Calculated properties

At the HSE06 level, Ge3SeTe2 in Pmmn (-1% biaxial strain in the (100) plane) shows a computed band gap of 0.6 eV.
At the r²SCAN level, Lu2C in P-3m1 shows a density of states within about 0.2 eV of the Fermi energy of 0.623 states/eV per atom, a ⟨vF⟩ of 2.530 10⁵ m/s, a GH of 28.93 GPa, an E_VRH of 76.95 GPa, a C11 of 176.2 GPa and a C12 of 53.19 GPa.
At the N12 level, GaMn4 in I4/m shows a density of states within about 0.2 eV of the Fermi energy of 1.458 states/eV per atom.
According to r²SCAN, strontium hexafluoroplumbate(IV) (SrPbF6) in R-3 (on the lattice of BaPbF6) has a computed band gap of 3.7 eV.
According to r²SCAN, Cu2Se2SnTe2Zn in C2 (+1.5% uniaxial strain along [001]) has a cell volume per atom of 26 Å³/atom.
According to TPSS, VMo3 in Fm-3m has a reflectance at 589 nm of 61.01 %, an index of refraction n for 589 nm light of 3.936, an imaginary part of the refractive index at 589 nm of 4.002, an index of refraction n for 193 nm light of 0.676 and an imaginary part of the refractive index at 193 nm of 3.018.
According to HSE06, Au10Co2InSn3 in Cm (spins ferromagnetic) (remark: doubtful: it relaxed to a cell whose proportions differ from the given one's by over 8%) has a net magnetic moment μ of 0.2 μ_B/atom.
At the r²SCAN level, Sc2FeZn4Ge2 in I4/mmm (spins alternating (001) planes) shows a density of states within about 0.4 eV of the Fermi energy of 0.342 states/eV per atom, a maximum local spin moment of 2.556 Bohr magnetons and an energy relative to the ferromagnetically initialized state of -4.56 meV per Fe atom.
At the HSE06+D3 level, platinum disulphide (PtS2) in R-3m (at 2 GPa) shows an a of 3.491 Å, a c-axis length of 17.53 Å, a density of 6.978 g/cm^3, an average nearest-neighbor distance ⟨dNN⟩ of 2.361 Å, a d_min(Pt–first shell) of 2.361 Å and a distance from platinum to the furthest atom in its first coordination sphere of 2.361 Å. When PtS2 (hexagonal, P-3m1) at ambient pressure is measured, the density is 7.66 g/cm³ (powder).
At the r²SCAN level, InGaAlTe4 in P-4 (P-4 order with 67% unlike pairs) shows a density of states within about 0.4 eV of the Fermi energy of 0.305 states/eV per atom.
At the r²SCAN level, AgAu2Sb in P4/mmm shows a density of 13.23 g/cm^3, an average nearest-neighbor distance ⟨dNN⟩ of 2.863 Å, an a of 3.666 Å, a c-axis length of 5.823 Å and an avg. NN distance at the Ag site (8 neighbors) of 2.940 Å.
At the WC level, ordered Cd0.75Hg0.25S0.25Se0.75 in P3m1 shows an E_form of -0.5 eV/atom.
According to r²SCAN, C6H2Cl2O4 in P21/c (+1% biaxial strain in the (001) plane) has a computed band gap of 1.2 eV.
At the PBEsol level, ordered BaMg0.5Hg0.5As2 in I-4m2 shows an E_form of -0.7 eV/atom.
According to r²SCAN+D3(BJ), Kr in Fm-3m (at 6 GPa) has an optical transition energy (median) of 13.36 eV.
At the PET-MAD-S 1.6+D3(BJ) (machine-learned potential) level, AsAt3 in R-3 (remark: without LO-TO splitting) shows a top zone-centre optical mode of 191 1/cm.
At the r²SCAN level, Ca2HfNbSe6 in P4/mmm shows a density of 5.147 g/cm^3, an average nearest-neighbor distance ⟨dNN⟩ of 2.750 Å, an a of 5.106 Å, a c-axis length of 10.21 Å and an avg. NN distance at the Ca site (12 neighbors) of 3.611 Å.
According to PBEsol, AlCoFe3Zr in R3m (remark: not the ground state) has a density of 7.570 g/cm^3, an average nearest-neighbor distance ⟨dNN⟩ of 2.481 Å, an a of 4.688 Å, a c-axis length of 11.92 Å and an avg. NN distance at the Al site (16 neighbors) of 2.813 Å.
According to PET-MAD-S 1.6 (machine-learned potential), Cs2F6LiRh in P-3m1 has a B0 of 27 GPa.
At the PET-OMat-S (machine-learned potential) level, ordered In0.75Ga0.25As0.5Sb0.5 in Pmm2 shows a lowest zone-center optical phonon frequency (negative if imaginary) of 37.96 1/cm.
At the r²SCAN+rVV10 level, Mo2Pd2Se10V in P-3m1 shows a density of states within about 0.4 eV of the Fermi energy of 0.575 states/eV per atom, a spin polarization P close to the Fermi level of 21.29 % and a maximum local spin moment of 1.528 Bohr magnetons.
According to r²SCAN, YBiO4 in I41/amd has an electron effective mass of 0.29 m_e.
According to mBJ, GeHKO2 in Cmcm has an electron effective mass of 2.22 m_e.
According to PBEsol, Hf3OSi in Cmcm has a cell volume per atom of 15 Å³/atom.
At the PBEsol+DMFT level, MgO4Ti2 in Cmcm shows a largest screened d-shell local moment in the paramagnetic phase of 0.200 Bohr magnetons, a largest instantaneous d-shell magnetic moment of 1.341 Bohr magnetons and a quasiparticle mass enhancement factor m*/mb of 1.421.
At the DD-r²SCANH level, C2H6Cl2SO in P21 shows a computed Eg^dir of 5.197 eV.
According to rev-vdW-DF2, selenious anhydride (SeO2) in P42/mbc (at 3 GPa) has an optical transition energy (median) of 6.261 eV.
According to r²SCAN+D3(BJ), S3SeSnZr in Cm has an E_form of -1.1 eV/atom.
At the r²SCAN level, RuSiZr in Pnma (+2.4% uniaxial strain along [001], other dimensions held) shows a density of states within about 0.4 eV of the Fermi energy of 0.443 states/eV per atom, an E_strain of 7.767 meV/atom and a σ_uniaxial (tensile > 0) of 6.435 GPa.
At the PBE0-1/3 level, Ti2RuNiBi2 in I-42d (+1.6% biaxial strain in the (001) plane, other dimensions held) shows a computed Eg^dir of 1.766 eV.
According to HSE06, PrRbSe2 in R-3m (remark: doubtful: the run may have ended in a false, metastable or unconverged electronic or spin state) has a maximum local spin moment of 1.991 Bohr magnetons.
According to PET-OMat-S (machine-learned potential), Au2Nb5 in I4/mmm has an E_form of -0.1 eV/atom.